First-principles data

Q: What does r²SCAN give for La2MgPt6B (R-3m)?
A: The Mg quadrupolar coupling constant C<sub>Q</sub> (absolute value) is 18.6 MHz, the highest nuclear quadrupole resonance frequency of magnesium is 5.58 MHz, the V<sub>zz</sub>(B) is -0.25 ×10²¹ V/m², the electric field gradient asymmetry η at the boron nucleus is 0.00, the B quadrupolar coupling constant C<sub>Q</sub> (absolute value) is 0.249 MHz and the highest nuclear quadrupole resonance frequency of boron is 0.125 MHz.

Task: estimate the r²SCAN result for Sr<sub>2</sub>SnO(PO<sub>4</sub>)<sub>2</sub> (C2/c, monoclinic).
Answer: average Bader charge of Sr 1.70 e, average Bader charge of Sn 2.65 e, average Bader charge of P 3.87 e and average Bader charge of O -1.53 e